Calculated properties

* BeGaBSe4 [I-4]: r2SCAN+rVV10 ΔE_f -0.6 eV per atom
* Ba6WO6F6 [R-3]: r²SCAN ΔE_f -3.4 eV per atom
* Na2BaCaBi3 [P213]: PBEsol ΔE_f -0.5 eV per atom
* CaThV2O8 [I-4]: PBEsol ΔE_f -3.0 eV per atom
* ordered TlTa0.5Nb0.5O3 [R3]: HSE06 ΔE_f -2.3 eV per atom
* LaDyZn2Ga2 [P3m1]: PBEsol ΔE_f -0.6 eV per atom
* CsVO3 [Pbcm]: r²SCAN ΔE_f -2.6 eV per atom
* LiTaOsSn [F-43m]: r2SCAN+rVV10 ΔE_f -0.3 eV per atom
* Bi2InO5 [Pnma]: r²SCAN ΔE_f -1.3 eV per atom
* (SF3)(BF4) [P212121]: r2SCAN+rVV10 ΔE_f -2.4 eV per atom [measured: (SF3)(BF4) (phase not stated): formation enthalpy = -2025 kJ/mol (298 K)]
* AlBO3 [P-62c]: r²SCAN ΔE_f -2.9 eV per atom
* Lu3Al2B3O12 [Ia-3d]: r²SCAN ΔE_f -3.2 eV per atom